Calculated properties

With HSE06, we obtain for a pair made of hafnium-site indium and hafnium-site tantalum (InHf–TaHf) in baddeleyite-type HfO2 (charge -1, spin 1/2, about C1 symmetry, nucleus: O with 1 Ta at 2.02 Å and 2 Hf at 2.07 to 2.12 Å, 2.02 Å from the atom with the most spin) an isotropic ¹⁷O hyperfine coupling a of 4.21 MHz, an axial ¹⁷O hyperfine coupling b (A∥ = a + 2b) of -2.97 MHz, a quadrupole coupling eQVzz/h of ¹⁷O of -1.59 MHz, a field-gradient asymmetry η of 0.69, a net spin on the atom (in its Voronoi cell) of 0.029 electrons and a net s spin on the atom (in its PAW sphere) of -0.001 electrons.